Calculated properties

formula  symmetry  method  remark  result
rhombohedral Sb2Te3  R-3m  r2SCAN with spin–orbit coupling  The undoped crystal's own electrons and holes change the coefficient by 10 μV/K or more up to 10¹⁸ per cm³ at 300 K, up to 10¹⁹ at 600 K and up to 10²⁰ at 900 K, and the second set's often at heavier doping and lower temperature too. Those values hang on the gap, and on giving electrons and holes the same relaxation time. r2SCAN usually makes a gap too narrow. HSE06 gives these bands a gap of 0.04 eV  undoped thermopower at 300 K with ∇T along a 3 uV/K
Ba2ZnAsN  P21/m, monoclinic  HSE06 with spin–orbit coupling  -  undoped Seebeck coefficient at 600 K 444 uV/K
Sr5Bi2OS  P4/mmm, tetragonal  r2SCAN with spin–orbit coupling  The undoped crystal's own electrons and holes change the coefficient by 10 μV/K or more up to 10¹⁸ per cm³ at 900 K, and the second set's often at heavier doping and lower temperature too. Those values hang on the gap, and on giving electrons and holes the same relaxation time. r2SCAN usually makes a gap too narrow. HSE06 gives these bands a gap of 0.90 eV  undoped thermopower at 300 K with ∇T along a 294 uV/K; Seebeck tensor component Scc at 300 K without doping -463 uV/K
Rb2Au3Tl  Pmma, orthorhombic  HSE06 with spin–orbit coupling  -  undoped Seebeck coefficient at 600 K -8 uV/K
BiGa2S4  P4/nnc, tetragonal  r2SCAN with spin–orbit coupling  -  undoped Seebeck coefficient at 900 K 364 uV/K
β-CdP2  -  r2SCAN with spin–orbit coupling  -  Seebeck tensor component Scc at 900 K without doping 263 uV/K
TeSe  P1, triclinic  r2SCAN with spin–orbit coupling  The undoped crystal's own electrons and holes change the coefficient by 10 μV/K or more up to 10¹⁸ per cm³ at 600 K and up to 10¹⁹ at 900 K, and the second set's often at heavier doping and lower temperature too. Those values hang on the gap, and on giving electrons and holes the same relaxation time. r2SCAN usually makes a gap too narrow. HSE06 gives these bands a gap of 0.86 eV  Seebeck coefficient along the maximum-conductivity direction at zero doping and T = 300 K -114 uV/K; Seebeck coefficient along the maximum-conductivity direction at zero doping and T = 600 K 51 uV/K; undoped Seebeck coefficient along the second-best conducting direction at 900 K 17 uV/K
Bi3InTe6  R3m, rhombohedral  HSE06 with spin–orbit coupling  -  undoped Seebeck coefficient at 900 K -54 uV/K
Sn2As2Te5  P-3m1, trigonal  r2SCAN with spin–orbit coupling  The undoped crystal's own electrons and holes change the coefficient by 10 μV/K or more up to 10¹⁹ per cm³ at 300 K, up to 10²⁰ at 600 K and up to 10²⁰ at 900 K, and the second set's often at heavier doping and lower temperature too. Those values hang on the gap, and on giving electrons and holes the same relaxation time. r2SCAN usually makes a gap too narrow  undoped thermopower at 900 K with ∇T along a 27 uV/K; Seebeck tensor component Scc at 900 K without doping 104 uV/K
BaSrOTe  P4/nmm  r2SCAN with spin–orbit coupling  -  undoped thermopower at 900 K with ∇T along a -735 uV/K; Seebeck tensor component Scc at 900 K without doping 738 uV/K
BaAg2SiTe3S  Cm, monoclinic  HSE06 with spin–orbit coupling  -  undoped Seebeck coefficient at 600 K -1 uV/K
AgScSeS  R3m, rhombohedral  HSE06 with spin–orbit coupling  -  undoped Seebeck coefficient at 900 K 31 uV/K
HgCdSe2  P3m1, trigonal  HSE06 with spin–orbit coupling  -  undoped Seebeck coefficient at 300 K -684 uV/K; undoped Seebeck coefficient at 600 K -343 uV/K; undoped Seebeck coefficient at 900 K -231 uV/K
Nb5Ga13  Cmmm, orthorhombic  r2SCAN with spin–orbit coupling  The undoped crystal's own electrons and holes change the coefficient by 10 μV/K or more up to 10²¹ per cm³ at 300 K, up to 10²¹ at 600 K and up to 10²¹ at 900 K, and the second set's often at heavier doping and lower temperature too. Those values hang on the overlap, and on giving electrons and holes the same relaxation time. HSE06 gives these bands no gap  Seebeck tensor component Scc at 300 K without doping 8 uV/K; Seebeck tensor component Scc at 600 K without doping 15 uV/K; Seebeck tensor component Scc at 900 K without doping 22 uV/K
BaAgBiSe3  P21/m, monoclinic  r2SCAN with spin–orbit coupling  The undoped crystal's own electrons and holes change the coefficient by 10 μV/K or more up to 10¹⁸ per cm³ at 600 K and up to 10¹⁹ at 900 K, and the second set's often at heavier doping and lower temperature too. Those values, of which some even have their sign reversed, hang on the gap, and on giving electrons and holes the same relaxation time. r2SCAN usually makes a gap too narrow. HSE06 gives these bands a gap of 1.00 eV  thermoelectric power of the undoped crystal along its least conducting principal axis at 300 K -972 uV/K; thermoelectric power of the undoped crystal along its least conducting principal axis at 600 K -282 uV/K
PdP2  C2/c, monoclinic  HSE06 with spin–orbit coupling  -  undoped Seebeck coefficient at 600 K -371 uV/K; undoped Seebeck coefficient at 900 K -228 uV/K
BaIn2O4  P21/c  r2SCAN with spin–orbit coupling  -  undoped Seebeck coefficient at 900 K -865 uV/K
perovskite BaHfS3  -  HSE06 with spin–orbit coupling  -  undoped thermopower at 900 K with ∇T along a -776 uV/K; Seebeck tensor component Sbb at 900 K without doping -836 uV/K; Seebeck tensor component Scc at 900 K without doping -769 uV/K
SnNS  P21/c, monoclinic  r2SCAN with spin–orbit coupling  -  undoped Seebeck coefficient at 900 K -53 uV/K
SnGeTe2  Pnma  HSE06 with spin–orbit coupling  -  Seebeck tensor component Scc at 300 K without doping -335 uV/K; Seebeck tensor component Scc at 600 K without doping -214 uV/K; Seebeck tensor component Scc at 900 K without doping -197 uV/K
Ru2B3  P63/mmc, hexagonal  r2SCAN with spin–orbit coupling  The undoped crystal's own electrons and holes change the coefficient by 10 μV/K or more up to 10²¹ per cm³ at 300 K, up to 10²¹ at 600 K and up to 10²¹ at 900 K, and the second set's often at heavier doping and lower temperature too. Those values hang on the overlap, and on giving electrons and holes the same relaxation time. r2SCAN can close a real gap  undoped Seebeck coefficient at 600 K 4 uV/K; undoped Seebeck coefficient at 900 K 6 uV/K
BaP4Te2  Pnma, orthorhombic  r2SCAN with spin–orbit coupling  The undoped crystal's own electrons and holes change the coefficient by 10 μV/K or more up to 10¹⁸ per cm³ at 900 K, and the second set's often at heavier doping and lower temperature too. Those values hang on the gap, and on giving electrons and holes the same relaxation time. r2SCAN usually makes a gap too narrow. HSE06 gives these bands a gap of 1.64 eV  undoped thermopower at 600 K with ∇T along a 246 uV/K; Seebeck tensor component Sbb at 600 K without doping -724 uV/K; Seebeck tensor component Scc at 600 K without doping -258 uV/K
YWC2  Pnma, orthorhombic  HSE06 with spin–orbit coupling  -  undoped Seebeck coefficient at 300 K 0 uV/K; undoped Seebeck coefficient at 600 K 1 uV/K; undoped Seebeck coefficient at 900 K 0 uV/K
Y6PdBr10  P-1  r2SCAN with spin–orbit coupling  The undoped crystal's own electrons and holes change the coefficient by 10 μV/K or more up to 10¹⁹ per cm³ at 600 K and up to 10²⁰ at 900 K, and the second set's often at heavier doping and lower temperature too. Those values, of which some even have their sign reversed, hang on the gap, and on giving electrons and holes the same relaxation time. r2SCAN usually makes a gap too narrow. HSE06 gives these bands a gap of 0.72 eV  undoped Seebeck coefficient along the second-best conducting direction at 300 K -169 uV/K
Ba3Sb2O  Pbam, orthorhombic  r2SCAN with spin–orbit coupling  The undoped crystal's own electrons and holes change the coefficient by 10 μV/K or more up to 10¹⁸ per cm³ at 600 K and up to 10¹⁹ at 900 K, and the second set's often at heavier doping and lower temperature too. Those values, of which some even have their sign reversed, hang on the gap, and on giving electrons and holes the same relaxation time. r2SCAN usually makes a gap too narrow. HSE06 gives these bands a gap of 0.90 eV  undoped thermopower at 300 K with ∇T along a 196 uV/K; undoped thermopower at 600 K with ∇T along a -94 uV/K; undoped thermopower at 900 K with ∇T along a -152 uV/K
Sn3As2Te2S4  R-3m, rhombohedral  HSE06 with spin–orbit coupling  -  Seebeck tensor component Scc at 300 K without doping -51 uV/K; Seebeck tensor component Scc at 600 K without doping 45 uV/K; Seebeck tensor component Scc at 900 K without doping 49 uV/K
LaY2In3Te6  C2/m, monoclinic  r2SCAN with spin–orbit coupling  The undoped crystal's own electrons and holes change the coefficient by 10 μV/K or more up to 10¹⁸ per cm³ at 300 K, up to 10¹⁹ at 600 K and up to 10¹⁹ at 900 K, and the second set's often at heavier doping and lower temperature too. Those values hang on the gap, and on giving electrons and holes the same relaxation time. r2SCAN usually makes a gap too narrow. HSE06 gives these bands a gap of 0.28 eV  Seebeck coefficient along the maximum-conductivity direction at zero doping and T = 300 K 6 uV/K; Seebeck coefficient along the maximum-conductivity direction at zero doping and T = 600 K -10 uV/K; Seebeck coefficient along the maximum-conductivity direction at zero doping and T = 900 K -7 uV/K; undoped Seebeck coefficient along the second-best conducting direction at 900 K -2 uV/K
Bi4Se3S3  Pmc21, orthorhombic  HSE06 with spin–orbit coupling  -  Seebeck tensor component Sbb at 600 K without doping -128 uV/K; Seebeck tensor component Sbb at 900 K without doping -145 uV/K
Na3AuO2  P42/mnm  r2SCAN with spin–orbit coupling  The holes are so heavy that they may hop rather than move in bands, which the calculation assumes  undoped Seebeck coefficient at 900 K -1096 uV/K
Ga2AlSb3  I-4m2, tetragonal  r2SCAN with spin–orbit coupling  The undoped crystal's own electrons and holes change the coefficient by 10 μV/K or more up to 10¹⁹ per cm³ at 900 K, and the second set's often at heavier doping and lower temperature too. Those values hang on the gap, and on giving electrons and holes the same relaxation time. r2SCAN usually makes a gap too narrow. HSE06 gives these bands a gap of 0.96 eV  undoped Seebeck coefficient at 300 K -627 uV/K
Ca3TeS2  P-3m1  r2SCAN with spin–orbit coupling  -  undoped thermopower at 600 K with ∇T along a -93 uV/K; Seebeck tensor component Scc at 600 K without doping -1205 uV/K
Pd2As  Cmc21, orthorhombic  HSE06 with spin–orbit coupling  -  undoped Seebeck coefficient at 300 K -5 uV/K